monoclinic ZrO2 (P21/c), interstitial O, charge -1, spin 1/2, about C1 symmetry, nucleus: Zr with 8 O at 2.06 to 2.37 Å, 2.36 Å from the atom with the most spin
functional: r2SCAN on HSE06 geometries
remark: this charge is never the stable one; the isotropic part is numerically unsure by about 3 MHz; the isotropic part lacks core polarization; in a test radical the isotropic part was over 25% off the all-electron value
⁹¹Zr isotropic hyperfine coupling constant: 4.34 MHz

ordered Hf0.5Zr0.5O2 (Pc), vacant oxygen site (Va_O), polar orthorhombic phase, Hf and Zr in alternate (001) planes, charge -1, spin 1/2, on the O site with 2 Hf and 2 Zr at a mean 2.19 Å, about C1 symmetry, nucleus: Zr with 6 O at 2.10 to 2.26 Å, 3.33 Å from the atom with the most spin
functional: PBEsol on HSE06 geometries
remark: hardly checked against measurements for such a metal; much of the isotropic part may be the PAW potential's error; the isotropic part is numerically unsure by about 3 MHz; the orbital term is left out, and may be large; the isotropic part lacks core polarization
⁹¹Zr isotropic hyperfine coupling constant: 18.7 MHz